DFT results

Crystal & Symmetry & Theory & Remark & Result \\
\hline
WO5P & P212121, orthorhombic & r2SCAN+U & - & density-of-states mass of conduction electrons 3.8 m0; CB effective density of states at 300 K 1.8e+20 cm⁻³; splitting between the lowest CB and the next like-spin CB 0.00 eV; opposite-spin CB edge relative to the overall CB minimum 0.63 eV; effective mass of holes 1.6 m0; m*_DOS,h 4.5 m0 \\
Sr2CuO5C & I4/m, tetragonal & HSE06 hybrid DFT & - & magnitude of the largest Cu magnetic moment within atomic spheres 0.67 Bohr magnetons \\
Zn3PdSr2Ge4 & P-4m2, tetragonal & r2SCAN meta-GGA & - & wavelength of the reflectance dip 510 nm; reflectance at the dip minimum 43 % \\
Y4PtIn & F-43m & r2SCAN meta-GGA & - & density of states at the Fermi level with spin-orbit coupling 0.83 per eV per atom \\
Au4Ag5Pd & P4/mmm, tetragonal & r2SCAN meta-GGA & - & dNN(Pd–Ag) 2.81 angstrom; nearest-neighbour spacing d(Ag–Ag) 2.89 angstrom; nearest-neighbour spacing d(Au–Au) 2.89 angstrom \\
Al4Zn3Sr2Ge & P-4m2, tetragonal & r2SCAN meta-GGA & - & color coordinate L* 79; a* coordinate in CIELAB color space 3; colour coordinate b* -1; colour coordinate C* (CIELAB) 3 \\
Ga3Ag6Mg2 & P-1, triclinic & r2SCAN meta-GGA & - & Drude plasma energy ħΩ_p 5.49 eV; square root of the mean-square Fermi velocity 9.08 ×10⁵ m/s; bulk resistivity × electron mean free path 15.8 ×10⁻¹⁶ Ω m²; minimum plasma frequency 4.95 eV; maximum plasma energy ħω_p 6.17 eV; ρλ product along the best axis 13.5 ×10⁻¹⁶ Ω m² \\
Ga2Ir2Mg & P4/mbm, tetragonal & r2SCAN meta-GGA & elastically unstable & elastic tensor component C11 162 GPa; elastic tensor component C12 253 GPa; elastic tensor component C13 104 GPa; elastic tensor component C33 399 GPa; elastic tensor component C44 83.2 GPa; elastic tensor component C66 31.6 GPa \\
ZrCoGa5 & P4/mmm & r2SCAN meta-GGA & - & imaginary part of the dielectric constant due to interband transitions at 0.5 eV 34; imaginary part of the dielectric constant due to interband transitions at 0.75 eV 22; imaginary part of the dielectric constant due to interband transitions at 1 eV 22; imaginary part of the dielectric constant due to interband transitions at 1.25 eV 26; imaginary part of the dielectric constant due to interband transitions at 1.5 eV 21; imaginary part of the dielectric constant due to interband transitions at 2 eV 18 \\
EuTeO3Br & Pnma, orthorhombic & r2SCAN meta-GGA & - & net magnetization 0.55 T \\
MgLa2As2 & P4/mbm, tetragonal & r2SCAN+rVV10 & - & absolute value of the nuclear quadrupole coupling constant of magnesium 4.47 MHz; max. NQR freq. (Mg) 1.34 MHz; electric field gradient Vzz at As 9.81 ×10²¹ V/m²; (Vxx − Vyy)/Vzz at the As site 0.22; absolute value of the nuclear quadrupole coupling constant of arsenic 73.7 MHz; max. NQR freq. (As) 37.2 MHz \\
PbMgRbCs & Ama2, orthorhombic & r2SCAN shifted to the HSE06 gap & - & calculated energy difference ΔE (absorption onset minus band gap) 0.48 eV; direct optical absorption onset E_onset at 10 μm⁻¹ 1.33 eV; 589 nm absorption coefficient due to k-conserving transitions 68 per μm; theoretical maximum power conversion efficiency of a 0.5 μm thick solar cell from direct absorption 1.5 % \\